Calculated properties

According to DD-PBE0, H at an interstitial site in amorphous In-Hf oxide (In:Hf = 5:1 at. ratio) (number of atoms: 155, sample index: 4, Fermi level: CBM, reference: ½H2) (remark: a learned potential made the glass; not checked against measurements; includes a lasting rearrangement of the glass) has a minimum formation energy across sites in the -1 charge state (O–H configuration with two electrons trapped nearby) of -1.10 eV.

According to RPBE, H diffusion along the coincidence interface of Rh(111) with N-terminated wurtzite AlN(000-1) (4:3 surface unit cells, twist angle 30°, in-plane strain in AlN of -0.1% and -0.1%) (remark: the same calculation in r2SCAN missed its lab check; an idealized interface) has a ΔE_seg (reference: most stable solute site in bulk Rh, negative = segregation favored) of -0.13 eV.

At the rev-vdW-DF2 level, CHCHC adsorbed on Rh(100) shows a net atoms-in-molecules (AIM) charge of the adsorbate of -0.46 e, a work function shift on adsorption at 1 adsorbate per 1.16 nm² of -0.35 eV and a highest harmonic wavenumber of the adsorbate of 3028 cm⁻¹.

At the r2SCAN level, an arsenic–carbon defect pair (As_{Si}–C_{O}) in α-quartz SiO2 in P3221 (total magnetic moment 0 μB for q = +1 and 1 μB for q = 0) (remark: it has rearranged away from the named sites; the same atoms are lower as another defect) shows a mass-weighted displacement ΔQ between charge states +1 and 0 of 2.51 amu^½ Å and a largest atom displacement on changing charge state, +1/0 of 0.29 Å.

At the RPBE//r2SCAN+rVV10 level, the reaction SiMe3(NMe2) → SiMe3* + NMe2* (dissociative adsorption) on clean MgO(100) (1.41 nm² supercell) (remark: r2SCAN+rVV10 missed its lab check on barriers; the saddle covers only part of the step) shows a reverse reaction barrier, largest minimum-to-saddle-point rise of 0.16 eV.

According to r2SCAN, a Ga atom (bonded to 5 O; 2.48 Å from the defect) at interstitial H (charge +1; as a hydroxyl; nearest metals Ga at 2.5 Å, Ga at 2.5 Å, Ga at 2.8 Å, Ga at 2.9 Å and Ga at 3.2 Å) in amorphous Ga2O3 (remark: not checked against measurements; a learned potential made the glass; includes a lasting rearrangement of the glass; without the cell's charged background, about 0.2 eV higher per unit of positive charge; with the core hole its sign may differ) has an initial-state ΔBE(Ga 1s) vs. the Ga mean in the defect-free film of 0.53 eV and an initial-state ΔBE(Ga 1s) vs. the same atom without the defect of 0.10 eV.

According to RPBE, a single Zn adatom on the Mo(110) surface (prior to any reaction with the substrate) (remark: the same calculation in r2SCAN+rVV10 missed its lab check) has a −E_ads, relative to the free atom (positive for stable adsorption) of 1.13 eV.

According to r2SCAN+rVV10//rev-vdW-DF2, the reaction Mo((CH3)3CN)2(N(CH3)2)2* → Mo((CH3)3CN)(N(CH3)2)2* + (CH3)3CN* on Si-terminated tetragonal MoSi2(112) precovered with 4.8 Cl per nm² (supercell area of 1.65 nm²) (remark: the same calculation in rev-vdW-DF2 missed its lab check on clean surfaces' barriers; the surface itself rearranges; the layer rearranges into a higher form than its reference, and a lower one may exist; the clean surface was searched harder than the layer; only an estimate, as no saddle converged; it binds differently on the clean surface; the clean surface's value is doubtful) has a coverage-induced shift of the transition-state energy from its clean-surface value, both relative to the gas phase of 1.92 eV.

At the level of a mean-field microkinetic model on rev-vdW-DF2 (worse than guessing on published processes), the thermal ALD process for CoAl with Co2(CO)8 as the first precursor and AlH(CH3)2 as the second reactant on Al- and Co-co-terminated CoAl(110) (doses: 10 Pa for 2 s then 100 Pa for 10 s, with 5 s purges) (remark: this model missed its lab check; growth from the precursor alone may be false; the model has no sink for the precursor's carbon, so any that stays limits growth; by-products leave only because the model's crowding weakens their binding; unlimited, CVD-like growth from an endless supply of gas, off the film's composition, with solid C favoured; the co-reactant alone keeps depositing its own metal) shows a net areal density of Al atoms added per cycle at 300 °C of 41 atoms/nm², a net areal density of Co atoms added per cycle at 300 °C of 4.3 atoms/nm² and a net areal density of Co atoms added per cycle at 400 °C of 3.5 atoms/nm².

According to HSE06, Al on Hf's site next to interstitial H in HfZrO4 in Pc (polar orthorhombic phase, Hf and Zr in alternate (001) planes, charge +1, spin 1/2, about C1 symmetry, nucleus: O with 1 H at 0.98 Å, 1 Al at 1.94 Å, 1 Zr at 2.43 Å and 1 Hf at 2.59 Å, 2.48 Å from the atom with the most spin) (remark: a lower, rearranged state exists) has a N_p↑ − N_p↓ in the atom's PAW sphere of 0.056 electrons.

According to HSE06, interstitial Ag in HfSiO4 in I41/amd (remark: this charge state isn't settled) has an Ag–O nearest-neighbour bond length for charge -3 of 2.13 Å.

At the rev-vdW-DF2//r2SCAN+rVV10 level, the reaction Ga(CH3)2* → GaCH3* + CH3* (decomposition of an adsorbed fragment; the group's CH3 moves to a surface Al atom that is three or more bonds from its site, and its Ga atom bonds to a surface As atom that is two bonds from its site) at two bonded surface atoms (Al-CH3 and As-Ga(CH3)2) on otherwise clean AlAs(110) surface (1.36 nm² supercell) (remark: r2SCAN+rVV10 missed its lab check on barriers) shows an activation barrier of 0.67 eV and an energy barrier of the reverse step of 0.24 eV.

At the transition-state theory with Eckart tunneling on PBE0-D3(BJ)//ωB97X-D3(BJ) level, the gas-phase oxidative addition TaHCp2 + CH3OH → TaH2(CH3O)Cp2 (remark: the same calculation in ωB97M-V missed its lab check on rates; needs a change of spin, so may be far slower; may be far slower at low pressure; a path in another spin may be far faster; strong spin-orbit coupling is left out) shows a singlet-channel log₁₀[k_∞(100 °C)/(cm³ molecule⁻¹ s⁻¹)] of -15.5, a singlet-channel log₁₀[k_∞(200 °C)/(cm³ molecule⁻¹ s⁻¹)] of -15.5, a singlet-channel log₁₀[k_∞(300 °C)/(cm³ molecule⁻¹ s⁻¹)] of -15.4 and a singlet-channel log₁₀[k_∞(400 °C)/(cm³ molecule⁻¹ s⁻¹)] of -15.3.

According to r2SCAN molecular dynamics, a recoiling Mo atom in MoS2 (2H polytype, bonded to 6 S, 150-atom cell at 0 K, at r2SCAN+rVV10's lattice, kicked about 3° off [0001], 48° from pointing at a bonded neighbour, on a line that passes 0.2 Å from the S atom 4.7 Å ahead, one trajectory after a recoil of 15.7 eV) has a final N_vac(Mo) of 1, a final N_vac(S) of 0.00, a number of displaced atoms remaining (interstitial, off-site or antisite) of 1, a like-atom replacement count of 0.00 and a final distance of the primary recoil atom from its original lattice site of 2.3 Å.

According to r2SCAN, a sodium-on-vanadium substitution in VN in P-6m2 (remark: a structure wasn't relaxed in its final electronic state) has a Na Bader charge of 0.79 e, a magnetic moment on the Na atom of 0.02 Bohr magnetons, a V_rel of 4.4 Å3, a nearest Na–N separation of 2.18 Å and a nearest Na–V separation of 2.60 Å.

At the HSE06 (partly with r2SCAN force constants) + T-matrix and Boltzmann transport level, Cr on Al's site in wurtzite AlN in P63mc (neutral, 3 unpaired electrons, 1e20 defects/cm³, averaged over directions) (remark: the same calculation in r2SCAN missed its lab check; leaves out scattering by the defect's spin or reorientation; from a small supercell, whose images affect the defect strongly; the force constants are rough) shows a κ_L (300 K, defect mass perturbation only) of 240 W/(m K) and a lattice thermal conductivity κ_L at room temperature including only the force-constant perturbation of the defect of 169 W/(m K).

According to r2SCAN+rVV10, a top Sn atom (originally bonded to 5 O) carrying 4 OiPr (the surface has 4 H on its O atoms) on bare rutile SnO2(110) (1.29 nm² cell) (remark: a state may be metastable; sensitive to the slab's thickness) has a Sn Bader charge of 2.50 e, a total ligand charge from Bader analysis of -2.42 e, a Δz of the Sn atom (positive outward) of 2.88 Å, a minimum bond length of the Sn atom to the surface of 2.10 Å and a CN of Sn to the surface (remaining bonds, excluding ligands) of 1.

According to DD-r2SCAN, a vacancy–hydrogen defect pair (V_{Si}–H_{i}) in zincblende SiGe (ordered-alloy cell, N↑ − N↓ equivalent to 0 μB with defect charge +1 and 1 μB with defect charge 0) (remark: the carrier changes its orbital on the way; such barriers missed their lab check, and real ones can be far lower) has a hole capture barrier E_b (classical, CCD, initial charge state q = 0) of 0.00 eV and a Marcus activation energy for hole capture by the defect in charge state 0 of 0.00 eV.

According to HSE06 ΔSCF on r2SCAN geometries, a Ga atom (neighbours O at 1.81, 1.86 and 1.91 Å; H at 1.54 Å; nearest metal Ga at 2.95 Å; 1.54 Å from the defect) at an O vacancy with one H 3.2 Å away (charge -1; as H on metal; the missing O was bonded to 1 In and 2 Ga; the metals nearest to the vacant site are In at 1.7 Å, Ga at 1.7 Å, Ga at 2.2 Å, Ga at 2.6 Å and Ga at 3.5 Å) in a-InGaO (In:Ga = 1:1) (remark: not checked against measurements; a learned potential made the glass; metals trap two of the electrons, and in HSE06 such forms are almost never as stable as charge +1; includes a lasting rearrangement of the glass; without the cell's charged background, about 0.2 eV higher per unit of positive charge) has a Ga 2p core-level binding energy shift relative to the Ga average in the defect-free film of -0.44 eV.

At the r2SCAN+rVV10 level, the band of the symmetric C-H stretch of CH3 bonded to Pt (3 modes per cell) at the reacting site after the step Pt(MeCp)Me3 → C9H15Pt* + H* (Pt(MeCp)Me3 dissociates at a C-H bond of the ring's methyl) on Ru(0001) with a (2×2) O adlayer at quarter-monolayer coverage in hcp hollows (1.0 nm² surface cell) (remark: the product may have lower forms) shows a bond length averaged over the stretching bonds of 1.093 Å and an axial component of the bond's Cartesian interatomic force constant of 30.3 eV/Å².

At the r2SCAN level, the tetragonal polymorph of Hf0.5Zr0.5O2 (P42/nmc) with 6.25% of its cation sites taken by Sr and 12.5% by Ta (fully relaxed Hf13Zr13Ta4Sr2O64 supercell, one special quasi-random structure) (remark: not checked against measurements; the tetragonal cell is distorted, and is tetragonal only on average) shows an average ion-clamped dielectric constant ε_∞ of 4.96.

At the HSE06 level, a magnesium-on-barium substitution in rhombohedral BaTiO3 in R3m (remark: the carriers may be the host's own; a charge may not be stable; the host's gap is unsure) shows a charge-state transition level (+2/0) referenced to the VBM of 1.01 eV and a charge-state transition level (+2/0) under the CBM of 3.15 eV.

According to ωB97M-V//r2SCAN+rVV10, the reaction Al* + 3 F* + PEt3(g) → Al vacancy + AlF3(PEt3)(g) at a top Al atom (originally bonded to 3 F and 3 O) on fluorinated α-Al2O3(0001), with 10.2 F per nm² (in a rebuilt form of the surface, 1.37 nm² cell) (remark: not checked against measurements; the surface has many rebuilt forms, and lower ones may exist) has an overall reaction energy, normalised to the number of atoms removed of 3.01 eV.

At the HSE06 on r2SCAN+rVV10 geometries level, 6-layer AbACaCAbABcBCaCAbA WSe2 (sites labeled bottom to top, uppercase for anions and lowercase for cations) (remark: not checked against measurements) shows an avg. ESP at layer 2 atoms minus avg. ESP at layer 1 atoms (bottom-up numbering) of 51.3 mV, an avg. ESP at layer 3 atoms minus avg. ESP at layer 2 atoms (bottom-up numbering) of -45.0 mV, an avg. ESP at layer 4 atoms minus avg. ESP at layer 3 atoms (bottom-up numbering) of -46.1 mV, an avg. ESP at layer 5 atoms minus avg. ESP at layer 4 atoms (bottom-up numbering) of -46.2 mV and an avg. ESP at layer 6 atoms minus avg. ESP at layer 5 atoms (bottom-up numbering) of -52.1 mV.

According to r2SCAN+rVV10, the reaction Si-O + CH3OH → Si-OCH3 + H-O of one molecule with one Si-O bond in amorphous-phase La2Si2O7 (reaction at Si in 4-fold O coordination, cleaving a representative 1.64 Å bond to O that is linked to 1 Si and 2 La at 86° and 165° to the cleaved bond) (remark: this method missed its lab check on reaction energies; a learned potential made the glass; other bonds change too; the search is unsure in glasses with a metal; the molecule splits at another bond first) has an energy of the product minus that of the free molecule plus the empty glass of 0.89 eV.

According to LDA on r2SCAN+rVV10 geometries, Al substituting for Zr paired with an O vacancy at the 180° domain wall on (010) in polar orthorhombic (Pca2₁) ZrO2 (defect complex of charge +1 at (0, 0, 0) and (0.25, -0.25, -0.25) in the paraelectric parent cell, 3-coordinated O site, one per 54 Å² of wall, tetragonal pattern unreversed, polar layers unshifted, oxygen staying within its cation tetrahedron as the wall advances) (remark: not checked against measurements; the wall slides freely from some places; uncorrected for its images' field, which can attract the wall) has an overall migration barrier of the domain wall past the defect in the easier direction of 0.394 eV and an overall migration barrier of the domain wall past the defect in the harder direction of 0.441 eV.

According to transition-state theory with Eckart tunneling on r2SCAN-D4//ωB97X-D3(BJ), the gas-phase protolysis SiH3N(CH3)2 + (CH3)2NNH2 → SiH2(N(CH3)2)(NHN(CH3)2) + H2 (remark: the same calculation in ωB97M-V missed its lab check on rates) has a log10 of the bimolecular rate constant in cm³/(molecule·s) at 100 °C (high-pressure limit) of -33.1, a log10 of the bimolecular rate constant in cm³/(molecule·s) at 200 °C (high-pressure limit) of -29.7, a log10 of the bimolecular rate constant in cm³/(molecule·s) at 300 °C (high-pressure limit) of -27.3 and a log10 of the bimolecular rate constant in cm³/(molecule·s) at 400 °C (high-pressure limit) of -25.7.

According to r2SCAN+rVV10 + harmonic transition-state theory on rescaled r2SCAN geometries and vibrations, migration of the bromine interstitial in TiSi2 in Cmcm (Br on the Si site with that Si atom displaced, slowest direction, along [010]) (remark: not checked against measurements; the lowest interstitial has a host atom off its site, which may take a high barrier to reach; the small cell strains the saddle, raising its energy; the barrier for three-dimensional diffusion is at rougher settings; one hop wasn't confirmed by a DFT saddle, so a barrier may be higher; a lower path may have been missed; most of the impurity would be trapped at vacancies, so a measured diffusivity would be lower; reaching this path from the most stable site may cost more) has a log10 of the diffusion coefficient in m²/s at 100 °C of -35.4, a log10 of the diffusion coefficient in m²/s at 400 °C of -22.7, a log10 of the diffusion coefficient in m²/s at 800 °C of -16.8, an effective activation energy of diffusivity, −k_B d(ln D)/d(1/T), at 400 °C of 2.11 eV and a log10 of the diffusion pre-exponential factor D_0 (m²/s) at 400 °C of -6.9.

According to HSE06 on r2SCAN geometries, an In atom (bonded to 6 O; 3.44 Å from the defect) at interstitial H (charge +1; as a hydroxyl; nearest metals Ga at 2.4 Å, Ga at 2.5 Å, Ga at 2.9 Å, Ga at 2.9 Å and In at 3.4 Å) in amorphous InGaZnO_x (In/Ga/Zn molar ratio 2/3/1) (remark: such values missed their lab check, which had only other elements; a learned potential made the glass) has a quadrupole coupling constant C_Q of ¹¹⁵In of 245 MHz.

According to LAK ΔSCF on r2SCAN geometries, a Zn atom (with a share of the trapped electrons; neighbours O at 1.86, 2.00 and 2.21 Å; nearest metal In at 2.60 Å; 1.64 Å from the defect) at an O vacancy with one H 3.7 Å away (charge -1; as H on metal; the missing O was bonded to 1 In, 1 Ga and 2 Zn; the metals nearest to the vacant site are Zn at 1.6 Å, In at 2.0 Å, In at 2.2 Å, Zn at 2.3 Å and Ga at 3.0 Å) in amorphous InGaZnO_x (In/Ga/Zn molar ratio 4/2/3) (remark: not checked against measurements; a learned potential made the glass; it may ionize in a larger cell; metals trap two of the electrons, and in HSE06 such forms are almost never as stable as charge +1; without the cell's charged background, about 0.2 eV higher per unit of positive charge) has a Zn 2p core-level binding energy shift relative to the Zn average in the defect-free film of 0.12 eV.

According to HSE06, a near-interfacial O vacancy in the Al2O3/In0.5Ga0.5As(001) heterostructure (As-terminated substrate) (5.2 Å into amorphous Al2O3 from interface 1, the upper As-terminated In0.5Ga0.5As(001) face against Al2O3) (remark: one site in one model; one charge is only metastable; the glass itself may hold the carrier; a lower structure may be missing; this method missed its lab check) has a +2/+1 trap level above the In0.5Ga0.5As valence band edge of 1.03 eV and a +2/0 trap level above the In0.5Ga0.5As valence band edge of 0.92 eV.

According to r2SCAN+rVV10, the reaction Se-Se + H2 → Se-H + H-Se of one molecule with one Se-Se bond in amorphous GeSe2 (at one 2.35 Å bond picked as typical, with the attacked Se bonded to 1 Se and 1 Ge, and the leaving Se to 1 Se and 1 Ge at an angle of 94° to the bond) (remark: barely checked against measurements; a learned potential made the glass; other bonds change too; probably about 0.2 eV too low, to judge by coupled cluster on molecules) has an energy of the transition state with respect to the separated reactants (free molecule and glass) of 1.59 eV and an activation energy E_a from the lowest-energy pre-reaction state at the bond of 1.71 eV.